IrMn<sub>2</sub>, film, in (010) orientation,, slab thickness of about 7 Å | HSE06 hybrid DFT (remark: not the ground state) | density of states within about 0.2 eV of the Fermi level: 0.404 states/eV per atom | spin polarisation near the Fermi level: -6.86 % | largest spin moment on one atom: 4.224 μB
InPd<sub>8</sub> (space group I4/mmm) | BEEF-vdW | density of states within about 0.2 eV of the Fermi level: 1.160 states/eV per atom